Simulation summary

Compound & Space group & Case & Theory & Near-Fermi-level density of states (DOS, window half-width ≈ 0.4 eV) [states/eV per atom] \\
\hline
Pd-Bi compound Pd$_5$Bi$_2$ & P-1, no. 2 & neutral Pd antisite on the Bi site ($\mathrm{Pd_{Bi}}$) (11-fold site), 28-atom host supercell & HSE06 hybrid DFT & 0.387 \\